Task: estimate the r²SCAN with hybrid band edges result for an amorphous Ba2Nd2O5/4H-SiC gate stack (remark: a learned potential made the glass; this method failed a lab check: barrier for electrons; 4f levels left out).
Answer: electron barrier -0.158 eV

Task: estimate the r²SCAN with HSE06 band edges result for zinc selenide (001) contacted by vanadium aluminum carbide (remark: this method failed its lab check).
Answer: electron barrier 0.71 eV and hole barrier 1.58 eV

Q: What does r²SCAN+rVV10 with HSE06 band edges give for Fm-3m Th(111) on Fm-3m CaF2(111) (remark: this method failed a lab check: a barrier's change between two metals on one substrate)?
A: The electron barrier is 2.48 eV and the hole barrier is 7.01 eV.

Task: estimate the r²SCAN+rVV10 with HSE06 band edges result for the hexagonal Ti3Se4(11-20)/hexagonal indium nitride (10-10) interface (remark: this method failed a lab check: a barrier's change between two metals on one substrate).
Answer: electron barrier -0.84 eV and hole barrier 1.53 eV

Q: What does r²SCAN+rVV10 with HSE06 band edges give for monolayer InSe on Pt(111) (remark: this method failed a lab check: a barrier's change between two contacts, against spectra)?
A: The electron barrier is 0.645 eV and the hole barrier is 1.767 eV.

Task: estimate the r²SCAN+rVV10 with HSE06 band edges result for the bcc cesium(111)/rhombohedral ferric oxide (0001) interface (remark: this method failed a lab check: a barrier's change between two metals on one substrate).
Answer: electron barrier 1.15 eV and hole barrier 2.29 eV

Task: estimate the r²SCAN with HSE06 band edges result for MoSi2 on Si(110), with segregated Sb (remark: this method failed its lab check).
Answer: electron barrier 0.31 eV and hole barrier 0.81 eV

Q: What does r²SCAN with HSE06 band edges give for silicon(001) contacted by ScIr (remark: this method failed its lab check)?
A: The electron barrier is 0.18 eV and the hole barrier is 0.94 eV.

Task: estimate the r²SCAN with HSE06 band edges result for silicon(110) contacted by trinickel silicide, with interfacial Zr (remark: this method failed its lab check).
Answer: electron barrier 0.44 eV and hole barrier 0.68 eV

Task: estimate the r²SCAN with hybrid band edges result for an amorphous Y2Zn2O5/gallium nitride gate stack (remark: a learned potential made the glass; this method failed a lab check: barrier for electrons).
Answer: electron barrier 0.509 eV

Task: estimate the r²SCAN+rVV10 with HSE06 band edges result for the tetragonal titanium aluminide (001)/cubic gallium antimonide (100) interface (remark: this method failed a lab check: a barrier's change between two metals on one substrate).
Answer: electron barrier 0.31 eV and hole barrier 0.31 eV

Q: What does r²SCAN+rVV10 with HSE06 band edges give for the cubic LuRh2(111)/cubic cadmium telluride (110) interface (remark: this method failed a lab check: a barrier's change between two metals on one substrate)?
A: The electron barrier is -0.02 eV and the hole barrier is 1.31 eV.

Q: What does r²SCAN+rVV10 with HSE06 band edges give for the orthorhombic Pd7Se4(100)/tetragonal tribarium silicate (001) interface (remark: this method failed a lab check: a barrier's change between two metals on one substrate)?
A: The electron barrier is 3.88 eV and the hole barrier is 1.06 eV.

Task: estimate the r²SCAN+rVV10 with HSE06 band edges result for the hexagonal Y5Ge3(10-10)/hexagonal molybdenum ditelluride (0001) interface (remark: this method failed a lab check: a barrier's change between two metals on one substrate).
Answer: electron barrier 0.39 eV and hole barrier 0.81 eV

Q: What does r²SCAN with HSE06 band edges give for silicon(110) contacted by Nb3Ga2 (remark: this method failed its lab check)?
A: The electron barrier is 0.28 eV and the hole barrier is 0.84 eV.

Q: What does r²SCAN with HSE06 band edges give for PdSn3 on 4H-SiC(000-1) (remark: this method failed its lab check)?
A: The electron barrier is 2.31 eV and the hole barrier is 0.83 eV.